{"compound": "Rb4TeSSe4", "space_group": "Cm", "method": "DFT-HSE06", "minimum distance from Te to its nearest neighbors [Å]": 2.541, "distance from Te to its farthest first-shell neighbor [Å]": 2.541}
{"compound": "ordered ScSbSe₁.₅Te₁.₅", "space_group": "Pm", "method": "r2SCAN+D3(BJ)", "minimum distance from Te to its nearest neighbors [Å]": 2.705, "distance from Te to its farthest first-shell neighbor [Å]": 3.067}
{"compound": "La₄GeAsTe₂", "space_group": "P2/m", "method": "DFT-r2SCAN", "minimum distance from Te to its nearest neighbors [Å]": 3.293, "distance from Te to its farthest first-shell neighbor [Å]": 3.322}
{"compound": "Cs₂Hg₂Te₃", "space_group": "C2/m", "method": "DFT-HSE06", "minimum distance from Te to its nearest neighbors [Å]": 2.823, "distance from Te to its farthest first-shell neighbor [Å]": 3.048}
{"compound": "ordered PtS₁.₂₅Te₀.₇₅", "space_group": "Pm", "method": "r2SCAN+D3(BJ)", "minimum distance from Te to its nearest neighbors [Å]": 2.626, "distance from Te to its farthest first-shell neighbor [Å]": 2.646}
{"compound": "monoclinic NbTe2", "space_group": "C2/m", "method": "DFT-r2SCAN", "minimum distance from Te to its nearest neighbors [Å]": 2.675, "distance from Te to its farthest first-shell neighbor [Å]": 2.932}
{"compound": "Mo₃ReSe₄Te₄", "space_group": "Pm", "method": "r2SCAN+rVV10", "minimum distance from Te to its nearest neighbors [Å]": 2.706, "distance from Te to its farthest first-shell neighbor [Å]": 2.761}
{"compound": "ordered ZrSe₁.₅Te₀.₅", "space_group": "C2/m", "method": "HSE06+D3", "minimum distance from Te to its nearest neighbors [Å]": 2.894, "distance from Te to its farthest first-shell neighbor [Å]": 2.902}
{"compound": "Hf₂ZrSe₄Te₂", "space_group": "Cm", "method": "r2SCAN+D3(BJ)", "minimum distance from Te to its nearest neighbors [Å]": 2.869, "distance from Te to its farthest first-shell neighbor [Å]": 2.900}
{"compound": "Ge₆Se₅Te", "space_group": "C2/m", "method": "DFT-r2SCAN", "minimum distance from Te to its nearest neighbors [Å]": 2.926, "distance from Te to its farthest first-shell neighbor [Å]": 2.959}
{"compound": "ordered MoTe₁.₇₅Se₀.₂₅", "space_group": "Cm", "method": "r2SCAN+rVV10", "minimum distance from Te to its nearest neighbors [Å]": 2.716, "distance from Te to its farthest first-shell neighbor [Å]": 2.736}
{"compound": "ordered KInS₁.₅Te₀.₅", "space_group": "C2", "method": "DFT-HSE06", "minimum distance from Te to its nearest neighbors [Å]": 2.796, "distance from Te to its farthest first-shell neighbor [Å]": 2.796}
{"compound": "SbIn₃S₄Te₂", "space_group": "Cm", "method": "DFT-HSE06", "minimum distance from Te to its nearest neighbors [Å]": 2.723, "distance from Te to its farthest first-shell neighbor [Å]": 3.023}
{"compound": "Pb₃SnTe₄", "space_group": "C2/m", "method": "DFT-r2SCAN", "minimum distance from Te to its nearest neighbors [Å]": 3.203, "distance from Te to its farthest first-shell neighbor [Å]": 3.276}
{"compound": "AsTe₂", "space_group": "C2/m", "method": "rev-vdW-DF2", "minimum distance from Te to its nearest neighbors [Å]": 2.669, "distance from Te to its farthest first-shell neighbor [Å]": 2.973}
{"compound": "In5Ga3Te8", "space_group": "Pm", "method": "DFT-PBEsol", "minimum distance from Te to its nearest neighbors [Å]": 2.702, "distance from Te to its farthest first-shell neighbor [Å]": 3.409}